Zr3Ni2Zn9 (Immm) by DFT (r2SCAN) => mean atomic volume 15 Å³ per atom
CaSc2Au4In (R-3m) by DFT (r2SCAN) => density of electronic states at ε_F 0.36 per eV per atom